Calculated properties

| Formula | Space group | Case | Method | Remark | Result | lab value |
|---|---|---|---|---|---|---|
| zirconium silicon sulfide | No. 129 | pressurized to 6 GPa | CHGNet 0.3.0 (machine-learned potential) | - | lowest zone-center optical phonon frequency (negative if imaginary) 95.82 cm-1 | - |
| MgPbSSe | No. 156 | - | PBEsol | - | static dielectric constant ε0 9.9 | - |
| Ag2AlAsIr2 | No. 99 | - | PBE | doubtful: it includes the strain energy of another functional's geometry | E_form -0.16 eV per atom | - |
| ZrRuN2 | P3m1 | at 10 GPa | CHGNet 0.3.0 (machine-learned potential) | - | cell volume per atom 11.4 Å^3/atom | - |
| palladium(II) selenide | No. 216 | - | LDA | doubtful: it includes the strain energy of another functional's geometry | E_form -0.04 eV per atom | - |
| Bi2Se2Te | - | two-dimensional structure, -1.6% in-plane biaxial strain | HSE06@PBE | - | ionization potential (IP) 6.05 eV | - |
| ordered W0.5Mo0.5N | No. 164 | - | PBEsol | - | cell volume per atom 9.9 Å^3/atom | - |
| NbP | I41md | - | LDA | - | cell volume per atom 15.3 Å^3/atom | - |
| O3TlY | No. 155 | - | MACE-MPA-0 (machine-learned potential) | - | lowest zone-center optical phonon frequency (negative if imaginary) 91.80 cm-1 | - |
| CuC5N3H4S | No. 4 | pressurized to 4 GPa | PBE+D3 | doubtful | hole effective mass (harmonic mean over directions) 1.523 m₀ | - |
| alpha-gallium arsenate | No. 152 | ε_biax = +3% in the (11-20) plane, all other strains zero | PBE | - | average nearest-neighbor distance 1.744 Å; smallest first-neighbour distance of arsenic 1.718 Å; maximum first-shell As–neighbour separation r_max 1.721 Å | - |
| CaHF | F-43m | on the lattice of CdHF | GW (G₀W₀@PBE) | - | calculated lowest direct bandgap 8.633 eV | - |
| Ga2S2Se | No. 164 | pressurized to 1.5 GPa | PBE+D3(BJ) | - | mean density of states in a window of roughly ±0.2 eV centred on EF 0.414 states/eV per atom | - |
| bismuth sulfide | - | two-dimensional structure | PBEsol | - | average in-plane Young's modulus Y2D 69.46 N/m | - |
| tin telluride | No. 194 | - | GLLB-SC | - | hole effective mass (harmonic mean over directions) 0.116 m₀ | SnTe (Fm-3m): hole mass = 0.125 m_e (3.6e+20 carriers per cm³, cyclotron mass, <111> pockets, p-type, Shubnikov-de Haas) |
| ZnNb2Se6 | P42/mnm | at 2 GPa | PBEsol | - | cell volume per atom 22.7 Å^3/atom | - |
| S4SnTi | - | two-dimensional structure, +2.4% in-plane biaxial strain | WC | - | elastic strain energy 9.332 meV/atom; average in-plane stress (tensile positive) 1.832 N/m | - |
| ordered In0.2Ga0.8P | No. 44 | +1.5% [100] uniaxial strain | WC | - | electron effective mass m* 0.08 m₀ | - |
| Hf2NbO6 | No. 164 | - | r²SCAN+rVV10 | - | mean density of states in a window of roughly ±0.2 eV centred on EF 0.684 states/eV per atom | - |
| O6PbSrTi2 | No. 99 | +3% [110] uniaxial strain | PBE | - | lattice parameter a 3.979 Å; lattice parameter c 7.992 Å; volumetric mass density 6.389 g/cc; average nearest-neighbor distance 2.065 Å; smallest first-neighbour distance of titanium 1.819 Å; maximum first-shell Ti–neighbour separation r_max 2.000 Å | - |
| AlInO3 | No. 167 | same cell size and shape as LaAlO3 | LDA | - | calculated lowest direct bandgap 1.355 eV | - |
| rhombohedral indium monoselenide | - | -3% [0001] uniaxial strain | r²SCAN+D4 | - | calculated band gap 0.60 eV | unstrained InSe (rhombohedral, R3m): band gap = 1.32 eV (indirect) |
| Al3Cu2Rh | No. 42 | - | SevenNet-l3i5 (machine-learned potential) | without LO-TO splitting | top zone-centre optical mode 361 cm-1 | - |
| Pb2ZrTiO6 | Imm2 | +3% shear strain between [010] and [001] | PBE | - | average nearest-neighbor distance 2.051 Å; smallest first-neighbour distance of zirconium 2.009 Å; maximum first-shell Zr–neighbour separation r_max 2.270 Å | - |
| CoAg4 | P-1 | - | revPBE | doubtful: it includes the strain energy of another functional's geometry | E_form 0.35 eV per atom | - |
| lead titanate | No. 38 | same cell size and shape as PbZrO3 | PBE | - | hole effective mass (harmonic mean over directions) 0.716 m₀ | - |
| CsNiO4Sn | No. 4 | - | PBE+U | - | cell volume per atom 20.1 Å^3/atom | - |
| ordered CdSn0.5Si0.5O3 | No. 146 | (10-10)-plane biaxial strain: -3.6% | PBEsol | doubtful | hole effective mass (harmonic mean over directions) 2.401 m₀; elastic strain energy 25.00 meV/atom | - |
| F2MnO6V3 | No. 38 | - | PBE+U | - | magnetization M 0.67 Bohr magnetons per atom | - |
| CaYGaO4 | I4mm | - | PBE | - | calculated lowest direct bandgap 4.274 eV | - |
| Ru2NiAl | Fm-3m | - | PBEsol | - | calculated band gap 0.00 eV | - |
| GaInSe3 | No. 155 | - | MACE-MPA-0 (machine-learned potential) | without LO-TO splitting | top zone-centre optical mode 192 cm-1 | - |